Calculated properties

Within r2SCAN, KZr2(PO4)3 [R-3c] (remark: without LO-TO splitting) is found to have an ω_max(Γ) of 1218 1/cm.